According to r²SCAN, SnCdO2 (space group P21/m, #11) has an orientationally averaged effective hole mass (harmonic average) of 0.872 m_e.
At the MACE-MPA-0 (machine-learned potential) level, SrCuO2 (space group Cmcm) (+1% uniaxial strain along [010]) shows a volume per atom of 13.9 A^3/atom.
According to HSE, TaB (space group Cmcm) has a density of states within about 0.2 eV of the Fermi energy of 0.183 states/eV per atom and a ⟨vF⟩ of 7.574 10⁵ m/s.
At the HSE12 level, Rb2PbS2 (space group Ibam) shows a theoretical VBM–CBM gap of 2.34 eV.
According to r²SCAN+D3(BJ)-ATM, Nb2Rh2In (space group I4/mmm) has a volume per atom of 16.6 A^3/atom.
At the PBEsol+SOC level, CsRbIrCl4Br2 (space group I-4m2, #119) (+3.6% equibiaxial strain in (001)) shows a magnetic moment of 0.04 μB per atom.
At the GGA-PBEsol level, W2CrMn3 (space group R-3m, #166) shows an enthalpy of formation of -0.08 eV/atom.
According to GGA-PBEsol, Zr2TaNi4Si4 (space group Imm2, #44) has an enthalpy of formation of -0.87 eV/atom.